When YSbTe (space group I4/mmm) is calculated with HSE, the calculated energy band gap is 0.0 eV. When orthorhombic CaCu5Al2 (space group #71) is calculated with r²SCAN, the calculated energy band gap is 0.0 eV. We ran HSE on Sr3Sn2MoO9 (space group C2/m) and found that its calculated energy band gap is 1.8 eV. We ran HSE on triclinic C19H16N4S (space group #2) and found that its calculated energy band gap is 2.3 eV. When CsVH2Cl8 (space group C2/m) is calculated with HSE, the calculated energy band gap is 1.8 eV. We ran HSE on ScHfV2O6 (space group P1) and found that its calculated energy band gap is 1.7 eV. When Ni2Co2Te5 (space group P-1) is calculated with HSE, the calculated energy band gap is 0.0 eV. We ran HSE on rhombohedral Li2NpMoO6 (space group #146) and found that its calculated energy band gap is 2.4 eV.